Calculated properties

We ran optB86b-vdW on a neutral gallium-on-platinum antisite in Rh3PtGa2 [#10] (simulation box of 24 atoms) and found that its DOS within ~0.4 eV of EF is 0.656 states/eV per atom.